1. K2Ag2ZrS4 (space group C222, #21): DFT-PBEsol m_e* 0.39 m_e
2. LaTlO3 (space group P63/mmc, #194): r2SCAN+D3(BJ) m_e* 0.39 m_e
3. SiC2O4 (space group C2/c, #15): rVV10 (remark: doubtful) m_e* 3.08 m_e
4. HfSi2GeO8 (space group Cmmm, #65): r2SCAN+rVV10 m_e* 0.52 m_e
5. BaSrAl4O8 (space group P-31m): DFT-PBEsol m_e* 0.39 m_e
6. Sc2CF2 (space group P-3m1, #164): DFT (LDA) m_e* 0.56 m_e
7. ordered In0.6Al0.4P0.4As0.6 (space group R3m, #160): DFT-HSE06 m_e* 0.10 m_e
8. HfSe2Br2 (space group P-1, #2): r2SCAN+D3(BJ) (remark: doubtful) m_e* 1.41 m_e
9. ordered Cd0.2Zn0.8S0.8Te0.2 (space group R3m, #160): DFT-r2SCAN m_e* 0.17 m_e
10. ordered AlSb0.5As0.5 (space group P-4m2, #115), 1:1 superlattice: DFT-r2SCAN m_e* 0.19 m_e
11. CdBeSSe (space group P3m1, #156): DFT-HSE06 m_e* 0.26 m_e
12. Bi4SSeTe4 (space group Pm): r2SCAN+D3(BJ) m_e* 0.18 m_e